Computed values

1. AlAsO4 (space group I41md): GGA-PBEsol formation energy per atom -2.01 eV atom⁻¹; vs lab value: AlAsO4 (P3121): formation enthalpy = -1431.1 kJ/mol (298.15 K)
2. VAu (space group No. 129): LAK mean atomic volume 16.4 Å3/atom
3. LaSc<sub>3</sub>S<sub>4</sub> (space group No. 221), (001) plane strained biaxially by +0.75%: r²SCAN D<sub>calc</sub> 4.085 g/cm^3, mean nearest-neighbour distance 2.716 angstrom, distance from sulfur to the closest atom in its first coordination shell 2.716 angstrom, longest S bond length in the first coordination shell 2.742 angstrom, out-of-plane strain ε<sub>⊥</sub> for the (001) orientation -0.187 %
4. LaPdCuZn (space group No. 160), (11-20) plane strained biaxially by -2.4%: r²SCAN (remark: without LO-TO splitting) highest phonon wavenumber at q = 0 (without LO–TO splitting) 212 cm^-1
5. BiSbNb<sub>2</sub>O<sub>8</sub> (space group No. 2): GGA-PBEsol isotropic shear modulus μ (Hill approximation) 45.68 GPa, polycrystalline Young's modulus (Hill) 113.8 GPa, highest zone-center phonon frequency of the computed cell 871.5 cm^-1, E<sub>mix</sub> (ref. BiNbO<sub>4</sub> and SbNbO<sub>4</sub>, both P-1) -4.855 meV per atom, Hill-averaged Poisson ratio 0.245, polycrystalline longitudinal elastic wave velocity v<sub>l</sub> 4.528 km s⁻¹
6. BaCa<sub>2</sub>ZnO<sub>4</sub> (space group No. 65): r²SCAN calculated energy gap 2.60 eV
7. RbCdYBr<sub>5</sub>Cl (space group No. 1): PET-MAD-S 1.6 (machine-learned potential) mean atomic volume 37.2 Å3/atom
8. chalcopyrite CuInS2 (space group I-42d): HSE calculated minimum direct energy gap 1.201 eV; vs lab value: band gap = 1.55 eV (chalcopyrite)
9. ordered InP<sub>0.8</sub>As<sub>0.2</sub> (space group No. 44): PET-OMat-S+D3(BJ) (machine-learned potential) lowest zone-centre optic mode frequency (negative when imaginary) 47.38 cm^-1, isotropic average of the lattice thermal conductivity tensor at room temperature 32.07 W m⁻¹ K⁻¹, direction-averaged lattice contribution to the thermal conductivity at room temperature with every element isotopically pure 32.19 W m⁻¹ K⁻¹
10. HfS (space group No. 109): MACE-MPA-0 (machine-learned potential) formation energy per atom -1.39 eV atom⁻¹
11. NbVW (space group No. 156): TM calculated energy gap 0.00 eV
12. Sr<sub>2</sub>PoS (space group No. 123): GGA-PBEsol calculated energy gap 1.64 eV
13. La<sub>3</sub>O<sub>4</sub>Br (space group No. 123): GGA-PBEsol K<sub>0</sub> 56 GPa
14. BaRuAs (space group No. 129): MACE-MPA-0 (machine-learned potential) single-crystal elastic constant C44 0.71 GPa, Hill-averaged Poisson ratio 0.309
15. NaMg<sub>2</sub>AlS<sub>4</sub> (space group No. 121): PET-OMat-S (machine-learned potential) mean atomic volume 23.2 Å3/atom
16. TaWRu4 (space group Cmmm): PET-OMat-S (machine-learned potential) isotropic shear modulus μ (Hill approximation) 63.44 GPa, polycrystalline Young's modulus (Hill) 174.5 GPa, Hill-averaged Poisson ratio 0.375, polycrystalline longitudinal elastic wave velocity v<sub>l</sub> 4.795 km s⁻¹, v<sub>t</sub> (polycrystal) 2.142 km s⁻¹, Debye characteristic temperature from elastic data 289.2 K